At the r²SCAN molecular dynamics level, one impact of a neutral 25 eV Ar atom on Br-passivated 2×1 Si(100) surface with each dimer atom capped by a single Br (0° incidence, targeted 0.1 Å from the center of the widest gap between the uppermost atoms, passing 1.90 Å from Si at −1.2 Å and 0.15 Å from Si at −2.5 Å relative to the top, 0 K slab) (remark: not checked against measurements; the slab is thin for this impact; not converged with the k-mesh; one trajectory, not a mean) shows a relaxed depth of the Ar that stays below the host's highest atom, negative above it of 3.3 angstrom, a distance from the Ar that stays to the nearest Si atom (after relaxing) of 2.84 Å, a number of the slab's bonds left broken between the atoms that remain, after relaxing of 6 and a number of new bonds in the slab between the atoms that remain, after relaxing of 8.